Task: estimate the r²SCAN+rVV10 result for the reaction Al-O + HCl → Al-Cl + H-O of one molecule with one Al-O bond in LaAlO₃ with an amorphous structure (at one 1.74 Å bond picked for a low transition state and for a low product, with the attacked Al bonded to 4 O, and the leaving O to 2 Al and 1 La at angles of 121° and 143° to the bond, before the molecule comes) (remark: a learned potential made the glass).
Answer: Bader charge of the attacked Al 2.48 e and Bader charge of the leaving O -1.62 e

Q: What does r²SCAN with half a core hole give for the O atom (of those within 4 Å) whose 1s level changes most at an O vacancy (charge +2) in a-InGaZnO₄ (cooling rate 270 K/ps) (remark: such values missed their lab check; a learned potential made the glass; some sites aren't minima in HSE06; some sites include a lasting rearrangement of the glass)?
A: The centroid of the O K-edge absorption (over 528 to 548 eV, with 1 eV broadening, calibrated to ZnO's measured peak, mean over the 4 sites where it's bonded to 2 In and 1 Ga) is 538.60 eV, the centroid of the O K-edge absorption (over 528 to 548 eV, with 1 eV broadening, calibrated to ZnO's measured peak, mean over the 3 sites where it's bonded to 2 In and 2 Zn) is 538.61 eV, the centroid of the O K-edge absorption (over 528 to 548 eV, with 1 eV broadening, calibrated to ZnO's measured peak, mean over the 6 sites where it's bonded to 1 In and 2 Ga) is 538.84 eV, the centroid of the O K-edge absorption (over 528 to 548 eV, with 1 eV broadening, calibrated to ZnO's measured peak, mean over the 5 sites where it's bonded to 1 In, 1 Ga and 2 Zn) is 538.75 eV, the shift of the onset of the O K-edge absorption (relative to the same atom without the defect, mean over 34 sites) is -0.12 eV and the shift of the onset of the O K-edge absorption (relative to the same atom without the defect, lowest of 34 sites) is -1.53 eV.

Q: What does rev-vdW-DF2 give for the step in which adsorbed CH₃OH and adsorbed F react to give adsorbed CH₃O and adsorbed HF on Pt(111) (remark: not checked against measurements)?
A: The reaction energy (each species adsorbed separately) is 0.01 eV.

Task: estimate the PBEsol on r²SCAN+rVV10 geometries result for a free-standing (011) slab of polar orthorhombic (Pca21) HfO₂ with 8 cation layers (c as the polar axis, uptake of 1 HF per surface in a 37 Å² cell) (remark: not checked against measurements; includes the effect of the field from its faces' net charge; the bare film is only metastable; it may have no barrier to the lower form; only metastable).
Answer: energy change from the bare film (per HF taken up, negative if favorable) -2.439 eV

Q: What does LAK on r²SCAN geometries give for an H atom (of a hydroxyl; nearest O at 0.993 and 1.56 Å; its O has Zn at 1.91 Å (which has 4 O), Zn at 2.01 Å (4 O), Zn at 2.09 Å (5 O)) at interstitial H (charge +1; as a hydroxyl; nearest metals Ga at 2.3 Å, Zn at 2.4 Å, Zn at 2.4 Å, Ga at 2.7 Å and Zn at 2.7 Å) in amorphous In-Ga-Zn-O (In:Ga:Zn = 1:3:2) (remark: such values missed their lab check, which had only other elements; a learned potential made the glass)?
A: The quadrupole coupling C_Q of ²H is 0.193 MHz and the field-gradient asymmetry η is 0.08.

Task: estimate the rev-vdW-DF2 result for an ordered monolayer of the phosphonic acid C12H11O3P (R-PO(OH)2 → RPO3H* + ½ H2, R = biphenyl-4-yl) on bare Al(111) surface (surface density 3.63 molecules per nm², 1 in each cell) (remark: not checked against measurements; a thicker slab binds a little more weakly).
Answer: reaction energy per molecule (from the uncoated surface and the gas, negative if favourable) -3.15 eV and reaction energy per area (from the uncoated surface and the gas, negative if favourable) -11.4 eV/nm²

Task: estimate the PW6B95-D3(BJ)//ωB97X-D3(BJ) result for the gas-phase ligand exchange ReF6 + SiH2Cl2 → ReHF5 + SiHCl2F (remark: not checked against measurements; strong spin-orbit coupling is left out).
Answer: reaction enthalpy at 298 K -57.0 kJ/mol

Task: estimate the r²SCAN ΔSCF on r²SCAN+rVV10 geometries result for a C atom (bonded to O and W, and to 2 Co of the surface; one of 3 alike) of intact adsorbed W(CO)6 on clean Co(0001) surface (adsorbed at a surface density of 1.19 × 10¹⁴ per cm²) (remark: its lab check passed, but had no case like this; at best metastable, as a reacted form is lower).
Answer: core-level C 1s binding energy (from the Fermi level, calibrated to one measured line) 285.59 eV